Computed values

With rev-vdW-DF2, we obtain for atomic H adsorbed on Ni/Si-terminated NiSi(111) precovered with 1.9 (EtCp) per nm² (slab area 1.54 × 10⁻¹⁴ cm² per cell) a minimum bond length from adsorbed-species hydrogen to surface silicon of 1.51 Å.

Calculations on adsorbed atomic H on Si-terminated TaSi<sub>2</sub>(10-12) precovered with 19.6 × 10¹⁴ F atoms/cm² (slab area 1.53 × 10⁻¹⁴ cm² per cell) with rev-vdW-DF2 (remark: the surface itself rearranges; the layer rearranges into a lower form than its reference; an adsorbed state may be short-lived; the layer has a lower arrangement that the search missed; may include a further rebuilding of the surface) yield a minimum bond length from adsorbed-species hydrogen to surface silicon of 1.68 Å and a minimum bond length from adsorbed-species hydrogen to surface tantalum of 1.84 Å.